Formula  Space group  System  Functional  Work function [eV]
manganese bismuth  P6₃/mmc  (101̄0) facet, film 14.6 angstroms in thickness  r2SCAN  4.3